- TaVO4 in I41md, no. 109, gap: own, wavelength: 633, thickness: 200: r2SCAN+U+rVV10 calculated absorption onset offset E_onset − E_g 0.12 eV, calculated Kane energy E_P of the lowest direct interband transition 0.27 eV, index of refraction at 633 nm 2.18, birefringence (λ = 633 nm) 0.455
- CuSiTe2 in C2/m, no. 12: r2SCAN+rVV10 ΔH_f 0.0 eV/atom
- AgBiGe2Se4 in Cm: r2SCAN+D4 volume per atom 24 Å^3/atom
- Sr3HgHf2Zr2O12 in P1, no. 1: r²SCAN ion-clamped dielectric constant (r²SCAN) 4.56
- Zr5Si4O2S4 in I4mm, no. 107: r²SCAN net magnetic moment μ 0.0 μ_B/atom
- HgZnSnTe4 in P-421m, no. 113, temperature: 600, bands: hse06, carriers: electrons, doping: 19: r2SCAN's bands fitted to HSE06's (with spin-orbit coupling) HSE06+SOC band gap of the bands used 0.85 eV
- NaLuF4 in I41/amd: r²SCAN volume per atom 13 Å^3/atom
- NaPrGeTeS2 in P3m1, no. 156: r2SCAN+rVV10 (remark: 4f moments left out) net magnetic moment μ 0.0 μ_B/atom
- NaScSi in P4/nmm: r²SCAN volume per atom 26 Å^3/atom
- LiZr3TaN6 in C2, no. 5: Meep, on r2SCAN with the gap of HSE06 wire-grid polarizer extinction ratio at 248 nm 54.3 dB, wire-grid polarizer transmittance at 248 nm 41 %
- CeHfO4 in P2/c, no. 13, temperature: 300: r²SCAN phonon thermal conductivity κ_ph in the direction where it is highest, from the Boltzmann equation with r2SCAN at 300 K 5.84 W/(m K), isotropic average of the lattice thermal conductivity tensor at 300 K without isotopic disorder (phonon Boltzmann equation, r2SCAN meta-GGA) 4.82 W/(m K), four-phonon contribution to the total scattering rate of heat-carrying phonons at 300 K (BTE, r2SCAN) 3.9 %, phonon mean free path at 50% cumulative lattice thermal conductivity at 300 K (BTE, r2SCAN) 10.8 nm, a-axis lattice thermal conductivity at 300 K (r2SCAN, phonon BTE) 5.07 W/(m K), BTE-calculated b-direction phonon thermal conductivity κ_ph at 300 K in r2SCAN 4.01 W/(m K)
- Cs3Al3OSe4S in P-1, no. 2: r²SCAN calculated minimum direct band gap 3.26 eV